DFT results

At the rVV10 level, trigonal TlSiS3 (space group #162) (+1% biaxial strain in the (0001) plane) shows a lowest Γ-point phonon frequency excluding acoustic modes (imaginary reported as negative) of 23.23 cm^-1.
According to PBEsol, BNbO4 (space group F-43m) (+1% biaxial strain in the (001) plane) has a lowest Γ-point phonon frequency excluding acoustic modes (imaginary reported as negative) of 54.87 cm^-1, a direction-averaged optical dielectric constant of 2.836, a n_avg (long-wavelength limit, mean over directions) of 1.684 and a birefringence (ne − no) of -0.018.
According to PET-MAD-S 1.6 (machine-learned potential), rhombohedral WRu3Si4 (space group #146) has a lowest Γ-point phonon frequency excluding acoustic modes (imaginary reported as negative) of 110.5 cm^-1.
At the PBEsol level, monoclinic V2Al3 (space group #12) (+1% uniaxial strain along [001]) shows a lowest Γ-point phonon frequency excluding acoustic modes (imaginary reported as negative) of 188.5 cm^-1.
At the r2SCAN level, Ir2AgAuSn8 (space group I4/mmm) (+2.25% shear strain between [001] and [100]) shows a lowest Γ-point phonon frequency excluding acoustic modes (imaginary reported as negative) of 55.04 cm^-1.
According to PET-OMat-S (machine-learned potential), Hf3CN2 (space group Immm) has a lowest Γ-point phonon frequency excluding acoustic modes (imaginary reported as negative) of 128.3 cm^-1.
At the PBEsol level, tetragonal HfTi2Pt4P4 (space group #121) shows a lowest Γ-point phonon frequency excluding acoustic modes (imaginary reported as negative) of 83.60 cm^-1.
According to PET-OMat-S (machine-learned potential), monoclinic Ti2NbV2Fe (space group #12) (-4.5% biaxial strain in the (100) plane) has a lowest Γ-point phonon frequency excluding acoustic modes (imaginary reported as negative) of 109.8 cm^-1.
According to PBEsol, cubic V2WTi (space group #225) (at 3 GPa) has a lowest Γ-point phonon frequency excluding acoustic modes (imaginary reported as negative) of 188.3 cm^-1.
According to PET-OMat-S (machine-learned potential), orthorhombic Sr2Cu2In (space group #71) has a lowest Γ-point phonon frequency excluding acoustic modes (imaginary reported as negative) of 73.28 cm^-1.
According to PBEsol, rhombohedral Hg2Mg3S3Te2 (space group #160) has a lowest Γ-point phonon frequency excluding acoustic modes (imaginary reported as negative) of 18.41 cm^-1.
At the r2SCAN level, tetragonal Ca6AgAuSn4 (space group #139) shows a lowest Γ-point phonon frequency excluding acoustic modes (imaginary reported as negative) of 36.49 cm^-1.